Simulation summary

(111) CsCl-type TbZn surface, outermost layer Tb, subsurface Zn by r2SCAN -> work function 2.5 eV
(104) Ir4Ge5 surface (space group P-4c2), outermost layer 2 Ge, subsurface Ge by r2SCAN -> work function 4.8 eV
(10-10) Pt2In3 surface (space group P-3m1), outermost layer PtIn, subsurface PtIn by r2SCAN -> work function 4.4 eV
Fe2Si (space group P-3m1), (0001) surface, ending in half a plane of Fe over Si by r2SCAN -> work function 4.1 eV
(01-12) Zr2VMo3 surface (space group R-3m), outermost layer Zr, subsurface 2 Mo by r2SCAN -> work function 3.5 eV
BaPdIn2Sn (space group I4mm), (001) surface, ending in Pd over 2 In by r2SCAN -> work function 4.5 eV
(001) Ca5InAl2 surface (space group I4/mcm), outermost layer In, subsurface 2 Ca by r2SCAN -> work function 3.8 eV
(001) Pd5Ge surface (space group C2/m), outermost layer half a layer of Pd, subsurface Pd by r2SCAN -> work function 4.5 eV
NbMnSi (space group P-62m), (0001) surface, ending in Mn3Si2 over Nb3Si by r2SCAN -> work function 4.2 eV
(001) Sr2Au3InGe4 surface (space group P-4m2), outermost layer half a layer of AuIn, subsurface Ge by r2SCAN -> work function 4.2 eV
YAg2CuF8 (space group P-1), (011) surface, ending in F over Cu by r2SCAN -> work function 6.9 eV
YScNi2Al (space group Imm2), (001) surface, ending in Sc over Ni2Al by r2SCAN -> work function 2.6 eV